Calculated properties

Within PET-OMat-S (machine-learned potential), orthorhombic CuAl2PSe2 [No. 22] is found to have a bulk modulus B0 of 70 GPa.
Within GAM, orthorhombic Sc4PdGa3 [No. 25] is found to have a density of electronic states g(E) within roughly 0.4 eV on either side of the Fermi level of 0.862 states/eV per atom.